Calculated properties

According to r²SCAN+U+rVV10, NaMo6Cl13 (No. 2) has an elastic tensor component C11 of 32.1 GPa, an elastic tensor component C12 of 10.5 GPa, an elastic tensor component C13 of 10.9 GPa, an elastic tensor component C22 of 26.3 GPa, an elastic tensor component C23 of 12.5 GPa and an elastic tensor component C33 of 40.3 GPa.